| Compound | Space group | Case | measured | Method | Surface energy per unit area [J m⁻²] |
|---|---|---|---|---|---|
| NbC (columbium carbide) | F-43m, No. 216 | (110) facet, film thickness 6.8 Å | NbC (Fm-3m): mean surface energy 2.35 J/m² | DFT-LDA | 2.39 |